First-principles data

With PBEsol, we obtain for Pb2ZrSnO6 in No. 123 a calculated smallest direct gap of 2.199 eV.
With PBE, we obtain for Li4NbO4 in No. 87 (+3% uniaxial strain along [100]) a volume of 11.2 Å³/atom.
With PBE0@PBE, we obtain for InGaPAs in No. 115 (-0.75% biaxial strain in the (001) plane) a calculated smallest direct gap of 1.860 eV.
With r2SCAN, we obtain for Zn4SSe2Te in No. 156 a calculated smallest direct gap of 0.888 eV.